{"compound": "BBr3_ads on tungsten (110)", "method": "r2SCAN+rVV10//rev-vdW-DF2", "remark": "the same calculation in rev-vdW-DF2 missed its lab check; some starts fell apart, so it may be short-lived", "adsorption energy (negative if bound) [eV]": -0.96, "formation energy (against HBr(g), BH3(g) and H2(g)) [eV]": -3.05}
{"compound": "AlMe2Cl adsorbed on TiN(111), with a full layer of O in the places of the next N, and H on one O in three", "system": "intact molecule, surface coverage 1.08 nm^-2", "method": "RPA@PBEsol//r2SCAN+rVV10", "remark": "not checked against measurements; an idealized termination; counts from the monomer, though the vapour can be largely dimers", "adsorption energy (negative if bound) [eV]": -1.71}
{"compound": "EtOH adsorbed on amorphous Al2O3 with 7.2 OH per nm²", "system": "intact molecule, surface coverage 0.90 nm^-2", "method": "r2SCAN+rVV10", "remark": "not checked against measurements; one small patch, and a learned potential made the glass; the surface is metastable, as it has a lower form", "adsorption energy (negative if bound) [eV]": -1.16}
{"compound": "Mo(CO)6/a-InGaZnO4, clean amorphous surface", "system": "intact molecule, surface coverage 0.86 nm^-2", "method": "r2SCAN+rVV10", "remark": "not checked against measurements; one small patch, and a learned potential made the glass", "adsorption energy (negative if bound) [eV]": -1.07}
{"compound": "Ru(EtCp)(dmpd) adsorbed on Ru(0001)", "system": "dmpd: 2,4-dimethylpentadienyl", "method": "r2SCAN+rVV10//rev-vdW-DF2", "remark": "the same calculation in rev-vdW-DF2 missed its lab check; an adsorbed state has a lower form, perhaps behind a barrier", "adsorption energy (negative if bound) [eV]": -1.93, "formation energy (against Ru(s), CH4(g) and H2(g)) [eV]": 13.86}
{"compound": "H2_ad on the mixed Ni–Si termination of NiSi(111) already covered by Si adatoms at an areal density of 10.4 nm⁻²", "system": "cell cross-section 1.16 nm^2", "method": "RPBE//rev-vdW-DF2", "remark": "the same calculation in rev-vdW-DF2 missed its lab check on clean surfaces", "adsorption energy (negative if bound) [eV]": 0.03, "change in adsorption energy from the clean surface (positive if weaker) [eV]": 0.01}
{"compound": "H2O2 adsorbed on the (0001) face of β-Si3N4 carrying 6.0 × 10¹⁴ cm⁻² NH2 and 6.0 × 10¹⁴ cm⁻² NH", "system": "intact molecule, surface coverage 0.67 nm^-2", "method": "rev-vdW-DF2//r2SCAN+rVV10", "remark": "not checked against measurements", "adsorption energy (negative if bound) [eV]": -0.61}
{"compound": "InCl3/α-cristobalite SiO2(101), single-silanol density 4.9 nm⁻²", "system": "intact molecule, surface coverage 0.61 nm^-2", "method": "ωB97M-V//r2SCAN+rVV10", "remark": "the same calculation in r2SCAN+rVV10 missed its lab check; counts from the monomer, though the vapour can be largely dimers", "adsorption energy (negative if bound) [eV]": -1.30}
{"compound": "atomic nitrogen adsorbate on unpassivated GaN(10-10)", "system": "adsorbate loading of 1.01 per nm²", "method": "r2SCAN+rVV10", "remark": "not checked against measurements; at best metastable, as a reacted form is lower in r2SCAN+rVV10; a bond of the surface opens", "adsorption energy (negative if bound) [eV]": -2.36, "adsorption energy (against half a free N2 molecule) [eV]": 2.44}
{"compound": "SF6 adsorbed on Si(111), with one H on each top Si atom", "system": "coverage 0.87 per nm², intact", "method": "rev-vdW-DF2//r2SCAN+rVV10", "remark": "not checked against measurements", "adsorption energy (negative if bound) [eV]": -0.15}
{"compound": "SiCl3CH2CHCH2 adsorbed on Si-terminated IrSi(011) (axes b < a < c)", "method": "RPBE//rev-vdW-DF2", "remark": "the same calculation in rev-vdW-DF2 missed its lab check", "adsorption energy (negative if bound) [eV]": -0.09, "formation energy (against CH4(g), SiH4(g), HCl(g) and H2(g)) [eV]": 1.04}
{"compound": "CH2CHCH2-precovered Mo(110) (2.7 CH2CHCH2 per nm²) with adsorbed H2", "system": "cell cross-section 1.12 nm^2", "method": "r2SCAN+rVV10//rev-vdW-DF2", "remark": "the same calculation in rev-vdW-DF2 missed its lab check on clean surfaces", "adsorption energy (negative if bound) [eV]": -0.52}